Relaxed structures from a DFT study of these cases:
- an O vacancy with added H and F near the interface of amorphous Al2O3 on amorphous InGaZnO4
- an O vacancy near the interface of amorphous Al2O3 on amorphous InGaZnO4

They can include metastable forms and reference structures, such as a clean host or a free molecule. Learned potentials proposed many of the starting structures, and made any amorphous part.

A periodic cell (Al52FGa20HIn20O157Zn20, charge +1, net moment 1 μB), relaxed in r2SCAN:
271
Lattice="11 0 0 0 11 0 0 0 25.6374" pbc="T T T"
O 7.586 9.51 0.21
O 0.275 9.912 0.23
Ga 8.26 3.76 0.379
In 2.536 3.96 0.547
O 5.654 7.176 0.58
Zn 3.558 0.543 0.722
Zn 7.026 0.279 0.797
Ga 5.664 5.306 1.114
O 8.936 5.35 1.093
In 3.551 7.529 1.106
O 1.376 7.715 1.118
In 9.412 9.094 1.072
O 5.856 3.244 1.2
In 10.927 6.144 1.167
O 3.812 5.402 1.319
O 9.083 2.668 1.626
O 3.324 9.803 1.6
O 0.384 0.963 1.74
O 3.076 2.208 1.661
Zn 10.984 2.885 1.683
Zn 1.448 9.643 1.864
O 0.934 4.487 2.139
O 5.778 0.302 2.352
O 8.736 10.651 2.407
O 9.635 7.549 2.526
Ga 5.75 2.131 2.602
O 6.374 5.577 2.865
Zn 8.427 5.841 2.976
Ga 10.322 0.307 3.086
O 4.284 7.699 3.098
Ga 2.81 2.038 3.464
Zn 8.833 2.89 3.541
O 0.354 9.733 3.485
In 4.236 9.883 3.517
O 1.037 6.719 3.684
O 7.135 2.106 3.819
O 4.557 2.704 3.914
Zn 4.968 4.721 4.002
Ga 1.309 4.881 3.976
Ga 10.716 7.975 3.984
In 7.342 10.943 4.149
O 2.866 0.369 4.167
O 9.369 4.575 4.241
O 1.529 3.011 4.293
Zn 2.859 7.117 4.297
In 6.021 7.341 4.316
O 10.062 1.474 4.471
O 5.998 9.405 4.474
O 3.175 5.183 4.58
O 7.931 6.904 4.982
Zn 1.557 10.193 5.045
O 2.927 8.845 5.129
O 8.759 10.064 5.438
Ga 5.693 2.456 5.522
O 6.167 4.258 5.526
Zn 0.118 2.969 5.671
O 10.652 8.143 5.781
O 6.546 0.912 5.94
O 0.839 4.934 5.911
In 8.294 4.999 5.962
O 5.021 6.837 6.127
In 9.75 0.555 6.461
In 2.776 4.13 6.457
O 4.12 2.395 6.61
In 8.647 8.256 6.581
O 0.806 10.776 6.741
Zn 0.272 6.555 6.765
In 3.854 8.319 6.946
O 9.713 2.647 7.014
Zn 2.721 0.961 7.098
O 1.49 2.554 7.168
O 4.115 10.429 7.327
Zn 5.66 5.417 7.355
O 9.383 6.328 7.394
O 1.73 7.703 7.622
In 6.318 10.843 7.672
O 7.412 4.439 7.781
O 7.014 8.842 7.788
Ga 0.793 9.314 7.897
O 8.41 0.428 8.113
O 4.014 4.56 8.104
In 8.07 2.56 8.481
O 6.059 1.879 8.633
Ga 4.399 2.725 8.559
O 10.096 9.066 8.637
In 0.232 3.064 8.79
Zn 8.501 5.533 9.014
O 3.293 1.206 9.139
O 4.178 8.349 9.06
Ga 3.842 10.25 9.236
O 5.952 6.135 9.255
O 1.925 9.792 9.36
O 10.886 1.178 9.639
O 9.411 3.825 9.62
Zn 2.248 7.649 9.588
In 6.301 8.169 9.642
O 5.647 10.415 9.875
In 9.319 10.895 9.947
O 1.74 3.883 9.963
Zn 1.595 0.543 10.123
Ga 9.982 7.896 10.132
Ga 4.672 5.284 10.247
O 8.314 7.065 10.244
O 4.58 3.408 10.391
O 0.5 6.943 10.383
Zn 6.09 1.327 10.55
O 8.044 1.492 10.584
O 3.202 6.411 10.749
Ga 2.907 2.973 11.156
O 9.738 9.358 11.312
In 1.286 5.341 11.529
In 9.212 2.846 11.626
O 2.197 1.384 11.721
O 3.41 9.355 11.812
Zn 7.505 6.229 11.911
O 5.437 5.918 11.977
Ga 4.235 7.498 11.96
O 5.92 8.468 11.97
O 10.981 3.706 12.115
O 5.23 1.228 12.254
Zn 5.073 10.324 12.263
O 8.165 4.518 12.413
O 2.854 4.203 12.505
O 10.155 1.157 12.816
Ga 0.983 1.301 13.075
Ga 9.817 8.88 13.081
O 8.335 7.661 13.284
Ga 2.326 9.16 13.305
Zn 4.382 4.861 13.358
O 0.599 8.28 13.387
O 3.274 7.375 13.511
O 0.7 5.569 13.649
Ga 5.939 2.038 13.692
Ga 6.725 8.432 13.727
Al 0.046 3.982 13.843
O 7.793 2.18 13.851
O 1.539 10.771 13.94
O 5.892 3.849 14.008
Al 7.785 4.02 14.05
O 6.305 10.177 14.055
O 1.03 2.618 14.348
Al 0.75 6.979 14.592
O 9.52 9.906 14.565
In 9.329 1.029 14.772
O 9.541 3.888 14.813
O 3.135 9.244 15.126
O 7.491 5.463 15.163
O 5.808 7.573 15.236
O 4.128 5.71 15.322
Al 3.652 7.52 15.315
O 5.341 1.445 15.389
O 10.293 7.241 15.537
Al 6.223 10.929 15.641
Al 1.965 10.447 15.664
Al 5.804 5.7 15.808
O 2.003 6.787 15.781
O 3.094 3.412 15.853
Al 8.758 6.481 15.928
Al 9.886 8.959 16.01
Al 1.448 2.532 16.096
Al 2.518 5.07 16.115
O 7.866 0.282 16.224
O 2.28 1.004 16.328
Al 4.61 2.747 16.413
O 0.748 4.267 16.424
O 8.264 8.184 16.373
O 0.488 9.668 16.414
O 10.592 1.865 16.451
Al 9.924 3.566 16.608
O 5.731 4.106 16.763
O 5.575 9.755 16.777
Al 6.56 8.219 16.879
O 8.137 2.837 17.103
O 9.037 5.186 17.16
O 4.027 7.678 17.309
Al 7.35 4.383 17.358
O 6.678 6.346 17.434
Al 7.935 1.193 17.732
O 2.762 10.173 17.738
Al 4.238 9.334 17.842
O 4.312 1.949 17.946
O 2.654 5.234 17.898
O 1.576 2.545 18.132
Al 1.023 9.58 18.121
Al 2.669 1.055 18.171
Al 2.822 6.896 18.366
O 10.316 3.49 18.514
Al 1.188 4.322 18.471
O 6.52 0.606 18.64
O 1.445 7.95 18.617
O 10.222 9.059 18.637
O 9.34 0.823 18.738
Al 10.917 1.782 18.654
O 6.79 8.57 18.671
O 0.149 5.775 18.829
O 0.871 0.194 18.87
Al 9.549 5.046 18.984
F 7.639 4.501 19.127
Al 7.198 6.922 19.118
Al 10.767 7.442 19.3
O 8.912 6.747 19.39
Al 5.139 1.558 19.48
O 4.601 9.362 19.64
Al 9.497 10.321 19.664
Al 6.405 10.037 19.763
O 3.365 0.91 19.92
O 3.527 6.742 20.003
O 1.791 4.318 20.35
O 6.035 6.277 20.296
O 0.41 1.921 20.477
O 6.006 2.88 20.478
O 8.001 10.205 20.512
Al 0.963 0.209 20.749
Al 4.893 7.751 20.79
O 5.607 0.39 20.876
O 9.524 4.848 20.897
H 9.029 5.699 20.906
O 2.069 9.778 20.855
Al 5.965 4.617 21.022
O 0.161 7.429 21.028
Al 3.766 10.475 20.965
Al 2.91 5.491 21.07
O 10.44 10.37 21.11
O 6.271 8.719 21.436
Al 1.261 3.034 21.46
O 4.285 4.552 21.698
Al 1.705 8.23 21.811
Al 6.592 1.677 21.852
Al 0.158 5.848 21.964
O 3.646 8.33 22.01
Al 7.594 9.639 22.141
O 8.264 2.359 22.287
O 1.892 6.311 22.255
O 7.175 4.864 22.36
Al 8.847 4.155 22.514
O 0.998 0.466 22.556
O 2.598 2.514 22.56
O 0.259 4.012 22.567
O 3.882 10.997 22.762
Al 10.601 10.253 22.901
O 6.98 0.128 23.016
Al 4.075 3.36 23.002
O 9.732 5.986 23.041
O 9.053 9.09 22.996
O 5.586 2.443 23.132
Al 2.455 0.867 23.34
O 0.766 8.863 23.278
O 5.039 6.465 23.437
Al 4.155 7.927 23.644
Al 6.564 5.791 23.777
Al 9.251 7.494 23.794
Al 5.345 10.859 23.788
Al 8.679 1.699 23.917
O 9.986 0.531 24.196
O 9.296 3.552 24.243
O 7.566 7.188 24.226
O 5.369 9.141 24.238
Al 0.085 3.901 24.344
O 4.034 3.48 24.741
O 2.831 8.045 24.756
O 2.155 0.525 24.992
Al 1.048 8.399 25.026
Al 5.698 2.655 25.068
O 6.661 4.612 25.11
O 5.186 0.841 25.25
O 7.489 1.962 25.21
O 0.966 5.154 25.159
O 10.267 7.665 25.222
Al 6.555 8.266 25.23
O 0.586 2.56 25.333
Al 0.449 0.737 25.532

A periodic cell (Al52FGa20HIn20O157Zn20, charge +2), relaxed in r2SCAN:
271
Lattice="11 0 0 0 11 0 0 0 25.6374" pbc="T T T"
O 7.561 9.485 0.236
O 0.268 9.905 0.243
Ga 8.289 3.763 0.361
In 2.542 3.937 0.554
O 5.654 7.139 0.604
Zn 6.991 0.27 0.738
Zn 3.556 0.535 0.715
Ga 5.66 5.274 1.134
O 8.95 5.34 1.115
In 3.545 7.498 1.105
O 1.372 7.717 1.147
In 9.403 9.082 1.07
O 5.836 3.217 1.201
In 10.938 6.136 1.2
O 3.81 5.372 1.356
O 9.078 2.655 1.618
O 3.334 9.792 1.595
O 0.395 0.959 1.747
O 3.075 2.188 1.669
Zn 10.98 2.877 1.665
Zn 1.456 9.646 1.857
O 0.921 4.461 2.187
O 5.798 0.282 2.35
O 8.763 10.621 2.436
O 9.634 7.545 2.546
Ga 5.768 2.108 2.602
O 6.377 5.556 2.886
Zn 8.434 5.828 2.986
Ga 10.343 0.295 3.091
O 4.288 7.686 3.097
Ga 2.826 2.019 3.469
Zn 8.84 2.877 3.528
O 0.378 9.726 3.499
In 4.253 9.867 3.501
O 1.036 6.705 3.708
O 7.149 2.084 3.825
O 4.575 2.683 3.916
Zn 4.967 4.697 4.007
Ga 1.319 4.866 3.995
Ga 10.726 7.978 3.987
In 7.356 10.92 4.136
O 2.889 0.349 4.166
O 9.357 4.553 4.258
Zn 2.86 7.11 4.288
In 6.021 7.323 4.31
O 1.593 3.001 4.358
O 10.084 1.464 4.48
O 6.01 9.386 4.471
O 3.184 5.182 4.594
O 7.926 6.889 4.992
Zn 1.581 10.186 5.046
O 2.94 8.829 5.131
Ga 5.704 2.429 5.521
O 6.168 4.235 5.536
O 8.761 10.051 5.452
Zn 0.121 2.945 5.675
O 10.651 8.131 5.787
O 6.57 0.892 5.942
O 0.838 4.909 5.924
In 8.283 4.985 5.966
O 5.039 6.827 6.13
In 2.778 4.077 6.433
In 9.752 0.539 6.465
O 4.132 2.356 6.609
In 8.652 8.239 6.584
O 0.806 10.756 6.733
Zn 0.274 6.539 6.753
In 3.862 8.301 6.941
O 9.718 2.621 7.022
Zn 2.731 0.939 7.108
O 1.492 2.523 7.182
O 4.123 10.408 7.319
Zn 5.653 5.393 7.355
O 9.385 6.311 7.391
O 1.733 7.689 7.612
In 6.331 10.823 7.667
O 7.419 4.421 7.787
O 7.024 8.819 7.787
Ga 0.797 9.297 7.889
O 8.422 0.406 8.123
O 4.007 4.532 8.075
In 8.078 2.543 8.487
O 6.07 1.868 8.633
Ga 4.41 2.712 8.555
O 10.102 9.053 8.628
In 0.239 3.043 8.799
Zn 8.51 5.515 9.016
O 3.316 1.179 9.141
O 4.183 8.331 9.053
O 5.944 6.118 9.248
Ga 3.856 10.229 9.229
O 1.934 9.772 9.347
O 10.918 1.141 9.603
O 9.42 3.806 9.621
Zn 2.245 7.629 9.575
In 6.299 8.15 9.637
O 5.677 10.391 9.833
O 1.735 3.88 9.962
In 9.341 10.896 9.956
Zn 1.621 0.518 10.126
Ga 9.981 7.889 10.125
O 8.312 7.061 10.224
Ga 4.676 5.278 10.262
O 4.575 3.406 10.379
O 0.492 6.928 10.368
Zn 6.103 1.287 10.54
O 8.058 1.48 10.578
O 3.2 6.408 10.742
Ga 2.907 2.973 11.151
O 9.736 9.353 11.3
In 1.278 5.336 11.533
In 9.201 2.838 11.648
O 2.201 1.383 11.713
O 3.412 9.366 11.804
Zn 7.511 6.236 11.911
Ga 4.233 7.502 11.947
O 5.917 8.47 11.941
O 5.437 5.92 11.973
O 10.971 3.705 12.122
O 5.247 1.229 12.241
Zn 5.053 10.329 12.314
O 8.157 4.522 12.396
O 2.858 4.205 12.494
O 10.153 1.133 12.786
Ga 0.978 1.299 13.06
Ga 9.818 8.888 13.079
O 8.333 7.674 13.241
Ga 2.316 9.151 13.293
Zn 4.374 4.869 13.361
O 0.591 8.271 13.374
O 3.272 7.376 13.494
O 0.707 5.572 13.644
Ga 5.954 2.059 13.673
Ga 6.725 8.424 13.706
O 7.81 2.196 13.82
Al 0.046 3.988 13.856
O 1.524 10.761 13.917
O 5.9 3.868 14.013
Al 7.801 4.042 14.048
O 6.289 10.166 14.039
O 1.025 2.61 14.332
Al 0.738 6.979 14.595
O 9.509 9.899 14.568
In 9.34 1.032 14.761
O 9.537 3.91 14.815
O 7.499 5.498 15.13
O 3.125 9.24 15.114
O 5.792 7.571 15.206
O 4.129 5.703 15.308
Al 3.651 7.513 15.296
O 5.346 1.45 15.356
O 10.284 7.242 15.542
Al 1.944 10.441 15.642
Al 6.22 10.935 15.621
O 3.091 3.402 15.833
Al 5.814 5.66 15.777
O 2.004 6.784 15.771
Al 8.767 6.458 15.957
Al 9.869 8.956 16.024
Al 1.433 2.522 16.085
Al 2.507 5.058 16.098
O 7.864 0.274 16.203
O 2.271 0.993 16.306
O 10.568 1.865 16.413
Al 4.612 2.745 16.389
O 0.746 4.265 16.396
O 8.241 8.167 16.379
O 0.485 9.658 16.406
Al 9.919 3.58 16.628
O 5.75 4.09 16.756
Al 6.518 8.21 16.831
O 5.559 9.767 16.759
O 8.134 2.825 17.105
O 9.017 5.173 17.187
O 4.028 7.681 17.285
Al 7.36 4.361 17.401
O 6.643 6.332 17.432
Al 7.957 1.186 17.707
O 2.75 10.18 17.744
Al 4.215 9.335 17.809
O 4.314 1.938 17.914
O 2.658 5.224 17.877
Al 2.657 1.058 18.149
O 1.56 2.529 18.103
Al 1.013 9.578 18.12
Al 2.821 6.886 18.335
O 10.319 3.48 18.5
Al 1.197 4.306 18.477
O 6.521 0.614 18.598
O 1.46 7.95 18.631
O 6.744 8.565 18.638
O 10.215 9.058 18.605
Al 10.909 1.781 18.694
O 9.324 0.805 18.754
O 0.854 0.186 18.881
O 0.181 5.756 18.869
Al 7.288 6.947 19.007
F 7.611 4.489 19.173
Al 9.578 5.012 19.169
O 8.951 6.756 19.334
Al 10.745 7.43 19.284
Al 5.127 1.555 19.453
O 4.59 9.376 19.638
Al 6.404 10.091 19.644
Al 9.476 10.288 19.665
O 3.368 0.942 19.892
O 3.644 6.696 19.943
O 1.875 4.248 20.295
O 6.214 6.268 20.382
O 0.416 1.914 20.492
O 6.019 2.812 20.47
O 7.953 10.087 20.483
Al 0.922 0.2 20.767
O 5.598 0.343 20.832
Al 4.757 7.88 20.767
O 9.729 4.708 20.924
O 2.062 9.79 20.86
Al 3.739 10.544 20.948
Al 2.92 5.473 21.023
O 0.068 7.494 21.017
Al 5.995 4.477 21.076
H 6.651 6.73 21.144
O 10.39 10.378 21.124
Al 1.28 3.04 21.456
O 6.265 8.495 21.523
O 4.307 4.542 21.681
Al 0.032 5.8 21.814
Al 1.62 8.213 21.802
Al 6.601 1.605 21.875
O 3.578 8.287 22.034
O 1.823 6.312 22.101
Al 7.551 9.554 22.131
O 8.248 2.33 22.29
Al 8.89 4.213 22.423
O 7.173 4.859 22.37
O 2.633 2.458 22.524
O 0.972 0.441 22.573
O 0.42 4.025 22.628
O 3.871 10.975 22.752
Al 10.563 10.241 22.918
O 6.901 0.037 22.971
Al 4.069 3.341 22.997
O 9.022 9.068 23.007
O 5.593 2.443 23.116
O 9.735 5.952 23.064
Al 2.439 0.846 23.333
O 0.731 8.851 23.294
O 5.023 6.402 23.489
Al 4.128 7.864 23.651
Al 6.565 5.759 23.815
Al 9.257 7.462 23.794
Al 5.311 10.798 23.795
Al 8.743 1.772 23.922
O 9.981 0.532 24.219
O 9.325 3.563 24.218
O 7.562 7.164 24.24
Al 0.12 3.937 24.345
O 5.326 9.09 24.265
O 4.038 3.462 24.738
O 2.803 7.989 24.764
O 2.153 0.518 24.993
Al 1.028 8.377 25.035
Al 5.71 2.642 25.055
O 6.677 4.582 25.137
O 5.191 0.817 25.24
O 7.498 1.953 25.188
O 0.991 5.16 25.225
O 10.254 7.651 25.243
Al 6.542 8.233 25.243
O 0.59 2.57 25.345
Al 0.446 0.735 25.53

A periodic cell (Al52FGa20HIn20O157Zn20, charge +2), relaxed in r2SCAN:
271
Lattice="11 0 0 0 11 0 0 0 25.6374" pbc="T T T"
O 7.564 9.494 0.24
O 0.257 9.906 0.24
Ga 8.268 3.757 0.352
In 2.53 3.948 0.56
O 5.642 7.163 0.604
Zn 6.966 0.272 0.733
Zn 3.543 0.542 0.71
Ga 5.657 5.294 1.115
O 8.933 5.338 1.105
In 3.538 7.511 1.115
O 1.363 7.717 1.148
In 9.398 9.086 1.081
O 5.842 3.233 1.2
In 10.923 6.135 1.196
O 3.806 5.384 1.351
O 9.067 2.659 1.62
O 3.324 9.805 1.606
O 0.387 0.954 1.749
O 3.067 2.196 1.672
Zn 10.97 2.876 1.67
Zn 1.446 9.654 1.856
O 0.913 4.465 2.188
O 5.797 0.292 2.36
O 9.63 7.54 2.548
O 8.76 10.619 2.452
Ga 5.768 2.121 2.6
O 6.369 5.572 2.876
Zn 8.421 5.824 2.975
Ga 10.339 0.297 3.099
O 4.281 7.697 3.105
Ga 2.824 2.025 3.471
Zn 8.837 2.882 3.529
O 0.374 9.727 3.503
In 4.246 9.878 3.51
O 1.036 6.709 3.714
O 7.142 2.098 3.833
O 4.572 2.692 3.915
Zn 4.963 4.707 3.995
Ga 1.316 4.87 3.997
Ga 10.722 7.976 3.988
In 7.35 10.928 4.141
O 2.886 0.361 4.184
O 9.351 4.562 4.255
Zn 2.857 7.116 4.3
In 6.017 7.333 4.311
O 1.589 3.007 4.358
O 10.081 1.47 4.486
O 6.002 9.396 4.479
O 3.182 5.186 4.596
O 7.919 6.9 4.997
O 2.935 8.837 5.141
Zn 1.574 10.189 5.05
Ga 5.71 2.441 5.516
O 6.163 4.251 5.532
O 8.755 10.057 5.458
Zn 0.126 2.946 5.68
O 10.647 8.134 5.788
O 0.837 4.913 5.93
O 6.575 0.905 5.95
In 8.279 4.997 5.963
O 5.034 6.836 6.131
In 2.781 4.085 6.437
In 9.75 0.542 6.469
O 4.139 2.367 6.611
In 8.648 8.245 6.585
O 0.801 10.761 6.74
Zn 0.272 6.544 6.755
In 3.863 8.31 6.947
O 9.728 2.621 7.033
Zn 2.739 0.945 7.106
O 1.5 2.526 7.185
Zn 5.654 5.398 7.348
O 4.125 10.416 7.326
O 9.382 6.317 7.393
O 1.731 7.694 7.619
In 6.331 10.832 7.673
O 7.42 4.421 7.782
O 7.025 8.829 7.794
Ga 0.797 9.303 7.896
O 8.423 0.412 8.129
O 4.01 4.54 8.083
In 8.081 2.547 8.491
O 6.073 1.872 8.641
Ga 4.413 2.716 8.557
O 10.103 9.058 8.637
In 0.241 3.045 8.8
Zn 8.506 5.519 9.014
O 3.316 1.186 9.147
O 4.184 8.338 9.058
O 5.951 6.124 9.241
Ga 3.858 10.236 9.237
O 1.935 9.778 9.354
O 10.915 1.151 9.624
O 9.42 3.811 9.625
Zn 2.246 7.633 9.579
In 6.302 8.155 9.641
O 5.676 10.4 9.844
O 1.734 3.883 9.967
In 9.341 10.896 9.959
Zn 1.621 0.523 10.134
Ga 9.983 7.89 10.131
Ga 4.676 5.281 10.248
O 8.315 7.062 10.229
O 4.579 3.409 10.381
O 0.495 6.932 10.378
Zn 6.104 1.298 10.55
O 8.06 1.481 10.588
O 3.204 6.409 10.741
Ga 2.911 2.974 11.152
O 9.74 9.355 11.306
In 1.283 5.336 11.538
In 9.209 2.839 11.648
O 2.201 1.389 11.72
O 3.422 9.367 11.806
Zn 7.515 6.231 11.91
Ga 4.242 7.503 11.943
O 5.926 8.471 11.941
O 5.445 5.92 11.963
O 10.975 3.706 12.133
O 5.254 1.24 12.254
Zn 5.064 10.335 12.316
O 8.176 4.525 12.412
O 2.861 4.205 12.498
O 10.157 1.141 12.812
Ga 0.984 1.305 13.075
Ga 9.821 8.885 13.081
O 8.341 7.67 13.246
Ga 2.327 9.15 13.293
Zn 4.377 4.88 13.353
O 0.598 8.274 13.382
O 3.285 7.366 13.491
Ga 5.954 2.075 13.688
O 0.716 5.569 13.654
Ga 6.732 8.423 13.707
O 7.812 2.204 13.846
Al 0.047 3.989 13.864
O 1.543 10.766 13.921
O 5.908 3.891 14.021
O 6.301 10.168 14.035
Al 7.814 4.044 14.06
O 1.027 2.618 14.35
Al 0.752 6.979 14.598
O 9.509 9.892 14.574
In 9.337 1.025 14.778
O 9.546 3.921 14.845
O 3.144 9.236 15.101
O 7.522 5.48 15.163
O 5.817 7.556 15.201
O 4.134 5.7 15.315
Al 3.671 7.512 15.296
O 5.339 1.449 15.361
O 10.298 7.227 15.551
Al 1.978 10.444 15.641
Al 6.221 10.932 15.62
Al 5.82 5.639 15.764
O 2.019 6.789 15.772
O 3.09 3.406 15.852
Al 8.779 6.453 15.984
Al 9.886 8.944 16.019
Al 1.437 2.525 16.102
Al 2.515 5.065 16.108
O 7.858 0.287 16.209
O 2.278 0.999 16.313
O 10.579 1.865 16.435
Al 4.603 2.73 16.41
O 0.743 4.268 16.432
O 8.266 8.159 16.405
O 0.5 9.659 16.393
Al 9.914 3.569 16.646
O 5.576 9.753 16.747
O 5.745 4.073 16.755
Al 6.539 8.204 16.843
O 8.141 2.824 17.143
O 9.004 5.195 17.259
O 4.075 7.672 17.292
Al 7.342 4.357 17.415
O 6.641 6.309 17.427
Al 7.934 1.166 17.738
O 2.785 10.172 17.709
Al 4.26 9.332 17.841
O 4.317 1.929 17.937
O 2.643 5.228 17.892
O 1.571 2.528 18.12
Al 1.062 9.588 18.084
Al 2.674 1.048 18.161
Al 2.893 6.875 18.35
O 10.33 3.465 18.517
Al 1.17 4.315 18.463
O 6.517 0.576 18.64
O 1.532 7.958 18.57
O 6.725 8.537 18.648
O 10.25 8.999 18.613
O 9.348 0.773 18.726
Al 10.923 1.758 18.677
O 0.083 5.787 18.805
O 0.876 0.169 18.866
Al 7.017 6.876 19.092
F 7.613 4.479 19.192
Al 9.547 4.952 19.168
Al 10.955 7.46 19.258
Al 5.131 1.532 19.482
O 8.752 6.74 19.557
O 4.578 9.34 19.65
Al 9.501 10.266 19.651
Al 6.387 10.01 19.766
O 3.362 0.883 19.905
O 3.501 6.727 20.008
O 1.768 4.299 20.317
O 5.948 6.241 20.311
O 0.417 1.887 20.483
O 5.965 2.857 20.484
H 8.83 6.798 20.523
O 7.998 10.118 20.488
Al 0.951 0.176 20.757
Al 4.843 7.733 20.828
O 5.602 0.362 20.872
O 9.712 4.724 20.924
O 2.052 9.741 20.857
Al 5.915 4.583 21.044
O 0.09 7.437 20.994
Al 3.746 10.458 20.96
Al 2.864 5.475 21.069
O 10.424 10.341 21.105
O 6.252 8.678 21.44
Al 1.254 3.021 21.458
O 4.236 4.542 21.718
Al 1.658 8.191 21.832
Al 6.577 1.658 21.862
Al 0.053 5.759 21.859
O 3.61 8.291 22.04
Al 7.574 9.612 22.141
O 1.806 6.309 22.195
O 8.237 2.351 22.273
O 7.144 4.862 22.342
Al 8.839 4.199 22.413
O 2.611 2.449 22.522
O 0.98 0.422 22.563
O 0.395 4.007 22.636
O 3.867 10.958 22.76
Al 10.575 10.235 22.904
O 6.947 0.091 23.003
Al 4.045 3.332 23.006
O 9.711 5.974 23.042
O 9.033 9.07 23.002
O 5.567 2.433 23.137
Al 2.44 0.833 23.33
O 0.73 8.835 23.293
O 5.026 6.448 23.469
Al 4.135 7.904 23.668
Al 6.561 5.778 23.772
Al 9.249 7.471 23.806
Al 5.327 10.83 23.783
Al 8.705 1.748 23.902
O 9.974 0.533 24.197
O 9.299 3.563 24.209
O 7.558 7.175 24.24
O 5.347 9.121 24.261
Al 0.089 3.919 24.355
O 4.013 3.46 24.747
O 2.807 8.022 24.776
O 2.139 0.521 24.991
Al 1.024 8.38 25.04
Al 5.695 2.655 25.057
O 6.653 4.602 25.115
O 5.186 0.824 25.25
O 7.487 1.967 25.191
O 0.964 5.151 25.221
O 10.248 7.652 25.25
Al 6.543 8.246 25.241
O 0.566 2.563 25.353
Al 0.431 0.735 25.526
